DFT results

r2SCAN gives Cd2OTe in I-42d (+0.75% biaxial strain in the (100) plane) an atomic volume of 24.0 Å³ per atom.
PBEsol predicts that Bi1 H56 I9 N4 Si24 in P-1, no. 2 has a ρ_calc of 2.015 g/cm^3, an average nearest-neighbor distance ⟨dNN⟩ of 1.569 Å, a c-axis length of 16.96 Å and an average distance from the Si site to the atoms in its nearest-neighbour shell of 1.498 Å.